| Formula | Space group | Functional | E_vac − E_F [eV] |
|---|---|---|---|
| Ta3CoSe6(0001) surface | P6_322 | r²SCAN | 4.4 |